Calculated properties

Ag2HgSiO4 [Fmm2] was studied in HSE06, where its net magnetic moment μ equals 0.00 μ_B/atom.
Within r2SCAN, ordered CdSe₀.₂S₀.₈ [Cmc2₁] is found to have a bulk modulus of 58 GPa.
Within r2SCAN, Zn₂Rh₃Np [P3̄m1] is found to have a bulk modulus of 169 GPa.
Ni₂ScGe₃ (101) [I4/mmm] (spin-unpolarized) was studied in r2SCAN (remark: perhaps lowered by a distortion), where its surface formation energy equals 1.31 J/m^2.
Mo2Pd3 [C2/m] was studied in r2SCAN, where its volume per atom equals 15.0 Å³/atom.
RhLaGe (001) [P4/nmm] was studied in r2SCAN, where its workfunction equals 2.22 eV.
La2MgMnO6 [P21/c] was studied in r2SCAN+U, where its bulk modulus equals 157 GPa.
In₃₂AuHg₇Se₂₄ [P1] was studied in r2SCAN+rVV10, where its mass density equals 6.61 g cm⁻³, its E_hull (compound itself excluded from the hull) equals 106 meV/atom, its cohesive energy equals 2.88 eV per atom and its DOS at the Fermi level equals 0.12 per eV per atom.